Within PET-OMAD-S (machine-learned potential), the (010) surface of CsAsH (space group C2/m) (11.3 Å film) is found to have a surface energy of 0.31 J/m². Within r²SCAN, the (110) surface of MoCr (space group Pm-3m) (8.4 Å film) is found to have a surface energy of 3.19 J/m². Within PET-MAD-S 1.6 (machine-learned potential), the (100) SnTi3C surface (space group P4/mbm) (t_film = 11.8 Å) (remark: doubtful) is found to have a surface energy of 2.34 J/m². Within DFT-LDA, the (110) half-Heusler RuZrSb surface (t_film = 6.6 Å) (remark: doubtful: it includes the strain energy of another functional's geometry) is found to have a surface energy of 1.76 J/m². the (001) LiPoO2Br surface (space group P21/m) (t_film = 14.4 Å) was studied in GGA-PBEsol, where its surface energy equals 0.79 J/m². Within r²SCAN, the (10-10) GaIn2N3 surface (space group P-3m1) (t_film = 11.1 Å) is found to have a surface energy of 2.09 J/m². Within PET-MAD-S 1.6 (machine-learned potential), the (10-10) surface of kotulskite (PdTe) (space group P63/mmc) (7.2 Å film) is found to have a surface energy of 0.39 J/m². Within EAM (force field), the (001) surface of Ti3Al (trititanium aluminide) (space group Pmmn) (t_film = 10.1 Å) is found to have a surface energy of 1.33 J/m². The (11-20) surface of RhPd (space group P3m1) (8.1 Å film) was studied in GGA-PBEsol, where its surface energy equals 2.32 J/m². the (10-10) Zr2Hf surface (space group P6/mmm) (t_film = 17.1 Å) was studied in rMS-RPBEl (remark: doubtful: it includes the strain energy of another functional's geometry), where its surface energy equals 2.01 J/m². The (010) surface of Gd2Si2O7 (space group P21/c) (5.5 Å film) was studied in r²SCAN, where its surface energy equals 1.17 J/m². the (11-20) PtSrSb surface (space group P-6m2) (t_film = 11.3 Å) was studied in rev-vdW-DF2 (remark: doubtful: it includes the strain energy of another functional's geometry), where its surface energy equals 0.93 J/m².